First-principles data

C2/c niobium pentoxide (100) covered by Fm-3m silver(111) | r2SCAN+rVV10 (remark: this method failed a lab check: work of separation) | ideal work of separation 0.700 J/m^2
Pnma Fe3C(010) on P63/mmc Ru(0001) | r2SCAN+rVV10 | ideal work of separation 5.08 J/m^2 | shortest interfacial contact distance 2.45 angstrom | ΔΦ (Fe3C relative to Ru) -0.760 eV
Im-3m Na(100) on F-43m YPtSb(100) | r2SCAN+rVV10 (remark: this method failed a lab check: work of separation) | ideal work of separation 0.871 J/m^2
P63/mcm Nb5N6(10-10) covered by R-3c LaCuO3(01-12) | r2SCAN+rVV10 | ideal work of separation 6.48 J/m^2 | shortest interfacial contact distance 1.85 angstrom | ΔΦ (LaCuO3 relative to Nb5N6) 2.38 eV
F-43m silicon carbide (110) covered by Fm-3m scandium monosulfide (100) | r2SCAN+rVV10 (remark: this method failed a lab check: work of separation) | ideal work of separation 1.84 J/m^2
BL Li2TeO3 | r2SCAN+rVV10 | W_sep 0.281 J/m^2 | tangential interface stiffness (Kt) 40.9 GPa/nm | vdW gap between facing atomic planes 2.32 angstrom
F-43m ZnTe(100) on I-4 ZnAl2Te4(100) | r2SCAN+rVV10 | ideal work of separation 1.34 J/m^2 | shortest interfacial contact distance 2.57 angstrom | interface dipole potential 0.341 eV
P42/mnm magnesium tantalate (100) covered by Fm-3m strontium sulfide (100) | r2SCAN+rVV10 | ideal work of separation 0.547 J/m^2 | shortest interfacial contact distance 2.43 angstrom | interface dipole potential -1.48 eV
Pmmn copper monotelluride (001) covered by I41/amd tin(100) | r2SCAN+rVV10 | ideal work of separation 0.407 J/m^2 | shortest interfacial contact distance 3.37 angstrom | ΔΦ (Sn relative to CuTe) -0.489 eV
R-3m magnesium cyanamide (01-12) covered by I4/mcm Ta2Ni(101) | r2SCAN+rVV10 (remark: this method failed a lab check: work of separation) | ideal work of separation 1.11 J/m^2
P3121 tellurium(10-10) covered by Fm-3m potassium chloride (100) | r2SCAN+rVV10 | ideal work of separation 0.204 J/m^2 | shortest interfacial contact distance 3.35 angstrom | interface dipole potential -0.396 eV
P6/mmm yttrium disilicide (10-11) covered by Fm-3m silver(111) | r2SCAN+rVV10 | ideal work of separation 1.66 J/m^2 | shortest interfacial contact distance 2.46 angstrom | ΔΦ (Ag relative to YSi2) 0.486 eV
Cmcm CaAg(001) covered by Fm-3m cobalt(110) | r2SCAN+rVV10 | ideal work of separation 2.36 J/m^2 | shortest interfacial contact distance 2.54 angstrom | ΔΦ (Co relative to CaAg) 1.48 eV
Fm-3m CaO(100) on P-3m1 CaMg2Bi2(0001) | r2SCAN+rVV10 | ideal work of separation 0.813 J/m^2 | shortest interfacial contact distance 2.02 angstrom | interface dipole potential -1.50 eV
Pnma SrZrO3(010) on Pm-3m KZnF3(100) | r2SCAN+rVV10 | ideal work of separation 2.28 J/m^2 | shortest interfacial contact distance 1.93 angstrom | interface dipole potential -1.55 eV
F-43m indium antimonide (100) covered by Pm-3m Ti3InN(100) | r2SCAN+rVV10 (remark: this method failed a lab check: work of separation) | ideal work of separation 1.96 J/m^2